Computed values

At the r2SCAN+D3(BJ)-ATM level, Zn incorporated on the Ag sublattice in Ag2CdSiS2Se2 (space group C2) (site fraction 1/8) shows a substitution energy of 0.32 eV.

According to HSE06, a two-dimensional (2D) nanosheet of In2Ga2S3Te3 (remark: doubtful) has an electron affinity of 4.58 eV.

According to PBEsol+DMFT, a neutral vanadium-on-W antisite (site 2 of 2) in V2W3N5 (space group P-6m2) (40-atom host supercell) has a largest lasting moment of a d shell in the paramagnet of 0.448 μB and a largest instantaneous moment of a d shell of 1.830 μB.

According to r2SCAN+rVV10, Sb substituting for Se (site 7 of 7) in a sheet of Sn4SSe7 (1 in 21) (remark: doubtful) has a substitution energy of 1.91 eV.

At the PBEsol level, a neutral Sb-on-Ti antisite (site 1 of 2) in Ti4SiC2Sb (space group P-6m2) (32-atom supercell, referenced to the pure elements) shows a formation energy of 5.14 eV.

At the HSE06 level, LaY2RhPd2Sn3(010) surface (space group Amm2) (6.5 Å thick film) (remark: doubtful: it includes the strain energy of another functional's geometry) shows a surface energy of 1.29 J/m².

According to HSE06, BaLa3Ag4 (space group P4/mmm) has a density of states within about 0.4 eV of the Fermi level of 0.743 states/eV per atom.

According to PBEsol, Y2ScInN (space group P4/mmm) has a volume of 20.2 Å³ per atom.

At the HSE06 level, Li incorporated on the Cu sublattice (4-fold site) in Cu5ZnO8 (space group I-4m2) (site fraction 1/10) shows a net spin moment of the cell of 18 μB and a largest spin moment on one atom of 1.085 μB.

According to PBEsol, La2Ni3Pd3Au (space group Cm) has a volume of 16.8 Å³ per atom.

At the r2SCAN+D3(BJ) level, Sn incorporated on the Si sublattice (site 3 of 3) in Ca4Au5Si3 (space group Cm) (site fraction 1/9) shows a substitution energy of -0.06 eV.

According to r2SCAN, Pt2PdTe6(11-20) surface (space group P-31m) (10.5 Å thick film) has a density of states within about 0.2 eV of the Fermi level of 0.458 states/eV per atom.